Calculated properties

Task: estimate the r2SCAN+rVV10 result for the clean InP(110) surface after uptake of 10.9 Cl atoms/nm² (1.47 nm² cell) (remark: a rebuilt layer, which a real surface needn't reach; from a provisional projection).
Answer: final-state average ICOHP of the unbroken back bonds to P of surface In atoms having 1 added Cl neighbours -4.63 eV